formula; space group; system; theory; remark; result
Sn3GeI8; R-3m; -; LDA; -; "hole mass (harmonic mean over directions) 0.904 m_e; shear modulus (Hill average) 7.94 GPa; Young's modulus (Hill average) 20.63 GPa; elastic constant C11 34.29 GPa; elastic constant C12 12.45 GPa; elastic constant C13 10.30 GPa"
2H-WTe2; P63/mmc; sheet, 2 layers; rev-vdW-DF2; -; hole mass (harmonic mean over directions) 0.417 m_e
GeO; -; sheet; PBEsol; -; hole mass (harmonic mean over directions) 2.121 m_e
W₃MoSe₄TeS₃; Pm; -; PBEsol; -; hole mass (harmonic mean over directions) 0.826 m_e
ScGe₂SbS₅; P3m1; -; LDA; -; hole mass (harmonic mean over directions) 0.573 m_e
Sr₃ZrTi₂O₉; P3̄m1; -; PBEsol; doubtful; hole mass (harmonic mean over directions) 1.166 m_e
MgZnSn2O6; R3; -; r²SCAN; -; hole mass (harmonic mean over directions) 2.088 m_e
Cd₂Zn₃S₃Se₂; R3m; -; PBE; -; hole mass (harmonic mean over directions) 0.329 m_e
Ga₄TeSeS₂; Cm; two-dimensional crystal, 2 ML; MS2; -; hole mass (harmonic mean over directions) 0.213 m_e
SnGe₃AsS₂Cl; Pm; -; LDA; -; hole mass (harmonic mean over directions) 0.676 m_e
ScInAl₂N₄; R3̄m; -; PBE; -; "hole mass (harmonic mean over directions) 0.693 m_e; shear modulus (Hill average) 135.2 GPa; Young's modulus (Hill average) 333.6 GPa; elastic constant C11 414.6 GPa; elastic constant C12 125.1 GPa"
ScIn₂Al₃N₆; Cm; -; PW91; -; hole mass (harmonic mean over directions) 1.109 m_e
HfTi₃O₈; Amm2; -; r²SCAN; -; "hole mass (harmonic mean over directions) 1.513 m_e; highest zone-centre vibration of the computed cell 787.7 cm⁻¹"
Li₉P₂N; R3̄m; -; optB88-vdW; -; hole mass (harmonic mean over directions) 0.946 m_e
Th₂Se₃S₃; Pm; -; LDA; -; "hole mass (harmonic mean over directions) 0.954 m_e; energy of mixing from ThSe3 and ThS3 in the P21/m structure 12.29 meV/atom"
WSSe; P-3m1; sheet, 2 layers; WC; -; hole mass (harmonic mean over directions) 1.242 m_e
3R-MoSSe; -; two-dimensional crystal, 1L; LDA; -; hole mass (harmonic mean over directions) 0.670 m_e
MgCdCr4Se8; F-43m; -; PBEsol+U; -; "hole mass (harmonic mean over directions) 0.469 m_e; largest spin moment on one atom 3.401 μB; energy of mixing from CdCr2Se4 and MgCr2Se4 in the Fd-3m structure -0.094 meV/atom"
Mg₂Cd₂HgTe₃Se₂; C2; -; r²SCAN; -; "hole mass (harmonic mean over directions) 0.308 m_e; energy of mixing from Mg2Cd2HgTe5 and Mg2Cd2HgSe5 in the C2 structure 22.00 meV/atom"
Al₃InGa₄As₈; R3m; -; PBE; -; hole mass (harmonic mean over directions) 0.125 m_e
In₃GaAlP₅; Imm2; -; rev-vdW-DF2; -; hole mass (harmonic mean over directions) 0.189 m_e
SnGe2SiO8; C2; -; LAK; -; hole mass (harmonic mean over directions) 3.663 m_e
PdAsP; Cc; -; LDA; doubtful; hole mass (harmonic mean over directions) 0.684 m_e
BiSbS₃; Cm; two-dimensional crystal, 1L; r²SCAN; -; hole mass (harmonic mean over directions) 1.413 m_e
WMoTe4; Pmma; sheet, 2 layers; vdW-DF; -; hole mass (harmonic mean over directions) 0.586 m_e
CsRbTeSe4; Cm; -; PBE; doubtful; hole mass (harmonic mean over directions) 0.594 m_e
GaAlAsSb; R3m; -; PBEsol; -; "hole mass (harmonic mean over directions) 0.109 m_e; shear modulus (Hill average) 34.84 GPa; Young's modulus (Hill average) 87.80 GPa; elastic constant C11 114.5 GPa; elastic constant C12 37.84 GPa"
W2S3Se; Cm; sheet, 1 layer; LDA; -; hole mass (harmonic mean over directions) 0.447 m_e
Na3Ag2Cl5; Immm; -; r²SCAN; doubtful; hole mass (harmonic mean over directions) 1.301 m_e
Sb₂NbAsO₁₀; Amm2; -; PBE; -; "hole mass (harmonic mean over directions) 1.859 m_e; highest zone-centre vibration of the computed cell 907.3 cm⁻¹"
ilmenite-type LiTaO₃; -; -; r²SCAN; -; hole mass (harmonic mean over directions) 1.718 m_e
BN; Fmm2; two-dimensional crystal, 1L; non-SCC DFTB+LJ (tight binding); -; hole mass (harmonic mean over directions) 0.650 m_e